r²SCAN+rVV10 predicts that Er6CoTe2 (space group Amm2) has an inverse volume compressibility of 63.0 GPa.
r2SCAN gives Pb5Zr4TiO15 (space group Cm) an inverse volume compressibility of 123 GPa.
r2SCAN predicts that Hf2Fe2Si2C (space group C2/m) has an inverse volume compressibility of 162 GPa.
r2SCAN gives Ba2AgBiO6 (space group C2/m) an inverse volume compressibility of 57.1 GPa.
r2SCAN predicts that Nb2Pd9In (space group P4/mmm) has an inverse volume compressibility of 189 GPa.
r2SCAN gives Nb2ZnSr3O9 (space group P-3m1) an inverse volume compressibility of 157 GPa.
r²SCAN+rVV10 gives ordered Hf0.5Ti0.5Se2 (space group P2/m) an inverse volume compressibility of 29.6 GPa.
r2SCAN predicts that Lu2Na2B2TeO10 (space group P21/c) has an inverse volume compressibility of 114 GPa.
r2SCAN predicts that Pd3CuAg3O8 (space group C2/m) has an inverse volume compressibility of 109 GPa.
r2SCAN predicts that MoLaO5 (space group P21/c) has an inverse volume compressibility of 40.1 GPa.
r²SCAN+rVV10 predicts that NaMg2(SO3)2(OH)·H2O (space group P-1) has an inverse volume compressibility of 45.0 GPa.
r2SCAN predicts that TmTaO4 (space group P2/c) has an inverse volume compressibility of 148 GPa.